Q: What does DFT-PBEsol give for monoclinic Pb₆S₃SeTe₂ in C2/m (sheared by +3.6% between the [010] and [100] axes) (remark: without LO-TO splitting)?
A: The top zone-centre optical mode is 196 cm^-1.

Q: What does BEEF-vdW give for rhombohedral RbCd₄P₂As in R3̄m (+1.5% (0001) biaxial strain) (remark: without LO-TO splitting)?
A: The top zone-centre optical mode is 255 cm^-1.

Q: What does DFT (r2SCAN) give for τ-MnAl in P4/mmm (remark: without LO-TO splitting)?
A: The top zone-centre optical mode is 326 cm^-1.

Q: What does DFT-PBEsol give for Ca3N2 in P63/mmc (remark: without LO-TO splitting)?
A: The top zone-centre optical mode is 504 cm^-1.